DFT results

RPBE//rev-vdW-DF2 run on CH2OH(a) → CH2(a) + OH(a) on the iridium (100) surface finished: activation barrier from the adsorbed reactant = 0.75 eV
r2SCAN+rVV10//rev-vdW-DF2 run on dissociation of adsorbed NO into adsorbed N and O on Si/Ti-terminated Ti5Si3(0001) (remark: the same calculation in rev-vdW-DF2 missed its lab check; run without spin, with rev-vdW-DF2's change with spin added; the program warned about an electronic state) finished: activation barrier from the adsorbed reactant = 0.23 eV
r2SCAN+rVV10//rev-vdW-DF2 run on reaction NH* → H* + N* on Al/Co-terminated CoAl(110) precovered with 6.6 AlCl per nm², in-plane cell area 0.91 nm² (remark: the same calculation in rev-vdW-DF2 missed its lab check on clean surfaces' barriers; the barrier may be too high, as the path starts above the reactants' lowest state; the layer rearranges into a higher form than its reference, and a lower one may exist; the slab's lower magnetic state isn't used) finished: activation barrier from the adsorbed reactant = 1.80 eV, reverse activation barrier from the separately adsorbed products = 1.71 eV, energy of the transition state less that on the clean surface, both relative to the gas = 0.63 eV
optB88-vdW//rev-vdW-DF2 run on the reaction Al(CH3CH(CH2)CH3)2(acac)* → Al(CH3CH(CH2)CH3)(acac)* + CH3CH(CH2)CH3* on Al/Cu-terminated θ-CuAl2(101), acac: acetylacetonate (remark: the same calculation in rev-vdW-DF2 missed its lab check) finished: activation barrier from the adsorbed reactant = 0.52 eV, energy of the transition state relative to the gas-phase reactant = -0.88 eV
RPBE//rev-vdW-DF2 run on decomposition of surface-bound SiBr2I to surface-bound SiBrI and Br on Si-terminated ZrSi2(021) (c < a < b) (remark: the saddle is mainly another motion than the bond's breaking) finished: activation barrier from the adsorbed reactant = 0.24 eV
RPBE//rev-vdW-DF2 run on the reaction SiH3CH3* → SiH2CH3* + H* on Si-terminated C54-TiSi2(111) precovered with 10.3 CH3 per nm², 1.36 nm² cell (remark: the surface itself rearranges; the layer rearranges into a lower form than its reference; the layer has a lower arrangement that the search missed; the barrier may be too high, as the path starts above the reactants' lowest state; counts from the reactant's rearranged layer; may include a further rebuilding of the surface; the reactant is unbound in this method, so this means little) finished: activation barrier from the adsorbed reactant = 3.24 eV
rev-vdW-DF2 run on the reaction SiBrN(CH3)2* → N(CH3)2* + SiBr* on Si-terminated HfSi(210) (axes b < c < a) (remark: this method missed its lab check) finished: activation barrier from the adsorbed reactant = 0.85 eV
r2SCAN+rVV10//rev-vdW-DF2 run on the reaction SiF2I2* → SiFI2* + F* on Mo/Si-terminated tetragonal MoSi2(110) (remark: the same calculation in rev-vdW-DF2 missed its lab check; the barrier may be too low, as DFT didn't follow the whole path) finished: activation barrier from the adsorbed reactant = 0.86 eV, energy of the transition state relative to the gas-phase reactant = -1.24 eV
r2SCAN+rVV10//rev-vdW-DF2 run on dissociation of Mo(C6H6)2(NH3)* into Mo(C6H6)(NH3)* and C6H6* on Mo/N-terminated β-Mo2N(001) (remark: the same calculation in rev-vdW-DF2 missed its lab check; an adsorbate's ring lies on the surface, and has nearly left its metal) finished: activation barrier from the adsorbed reactant = 0.70 eV
rev-vdW-DF2 run on surface reaction CH3N(CH)CH2_ads → CH3N(CH)CH_ads + H_ads on single-crystal Pt(111) (remark: this method missed its lab check) finished: activation barrier from the adsorbed reactant = 0.72 eV
RPBE//rev-vdW-DF2 run on Cl elimination from adsorbed SiCl4 to adsorbed SiCl3 on Si-terminated CoSi2(111) already carrying 9.0 Cl/nm², in-plane cell area 1.12 nm² (remark: the surface itself rearranges; the barrier may be too high, as the path starts above the reactants' lowest state; the saddle has no imaginary mode on a rigid slab; the layer rearranges into a higher form than its reference, and a lower one may exist; may include a further rebuilding of the surface; the saddle is mainly another motion than the bond's breaking; the reactant is unbound in this method, so this means little) finished: activation barrier from the adsorbed reactant = 4.30 eV
RPBE//rev-vdW-DF2 run on Al(C2H5)F2* → Al(C2H5)F* + F* over the clean Al-terminated D023-ZrAl3(110) surface finished: activation barrier from the adsorbed reactant = 0.37 eV, energy of the transition state relative to the gas-phase reactant = -0.93 eV